According to r²SCAN+rVV10, Fm-3m Ag(111) on 4H SiC(11-20), fit 2 has a shortest distance across of 2.25 Å and an interface dipole of -0.617 eV.
At the r²SCAN+rVV10 level, a CoSi(100)/BiF3(010) junction shows a shortest distance across of 1.72 Å and an interface dipole of -0.652 eV.